Cs₂RbYH₆ (space group Fm-3m); r2SCAN; calculated density 3.13 g/cm3; E_compound − E_competing phases 58 meV atom⁻¹; cohesive energy (E_coh) 2.41 eV atom⁻¹
FeCoB8 (space group Fdd2); r2SCAN; calculated density 4.67 g/cm3; cohesive energy (E_coh) 5.95 eV atom⁻¹; N(EF) 0.149 per eV per atom
GaB₃As₄ (space group I-42m); r2SCAN+rVV10; calculated density 5.35 g/cm3; E_compound − E_competing phases 135 meV atom⁻¹; cohesive energy (E_coh) 4.34 eV atom⁻¹
Zr₅InB₈Bi (space group P3m1); r2SCAN+rVV10; calculated density 7.25 g/cm3; E_compound − E_competing phases 54 meV atom⁻¹; cohesive energy (E_coh) 6.60 eV atom⁻¹; N(EF) 0.13 per eV per atom
Gd₁₆Cu₁₅BO₄₈ (space group C2/m); r2SCAN; calculated density 8.11 g/cm3; E_compound − E_competing phases 100 meV atom⁻¹; cohesive energy (E_coh) 5.53 eV atom⁻¹; N(EF) 0.06 per eV per atom
Ba₄Sr₄Zn₄TaW₃O₂₄ (space group P-43m); r2SCAN; calculated density 7.26 g/cm3; E_compound − E_competing phases 32 meV atom⁻¹; cohesive energy (E_coh) 5.71 eV atom⁻¹; N(EF) 0.26 per eV per atom
Sr₄Pb₄FeGa₃V₄O₂₄ (space group P-43m); HSE06; calculated density 7.35 g/cm3; E_compound − E_competing phases 168 meV atom⁻¹
Ti₂Ta₂AlC₃ MAX phase; r2SCAN; calculated density 8.84 g/cm3; E_compound − E_competing phases 3 meV atom⁻¹; cohesive energy (E_coh) 7.29 eV atom⁻¹; N(EF) 0.27 per eV per atom